First-principles data

crystal, symmetry, system, theory, strain component in the direction normal to (0001) [%]
ordered Mg₀.₅Zn₀.₅O, R-3m, -4.5% biaxial strain in the (0001) plane, PBEsol, 2.858
PtNi, R-3m, -1% biaxial strain in the (0001) plane, PBE, 0.769
CoFe₅, P-3m1, -0.8% biaxial strain in the (0001) plane, PBE, 0.232
MoW₆, R-3, +3% biaxial strain in the (0001) plane, r2SCAN, -2.066
Zr4Ti2NbN7, R-3m, -0.5% biaxial strain in the (0001) plane, PBE, 0.447
Nb3AlC2, P63/mmc, +2% biaxial strain in the (0001) plane, r2SCAN, -1.438
ordered CdSe₀.₅Te₀.₅, P3m1, +1.5% biaxial strain in the (0001) plane, PBEsol, -1.260
Co₉Rh₂Ir, P-62m, +1.5% biaxial strain in the (0001) plane, PBE, -0.913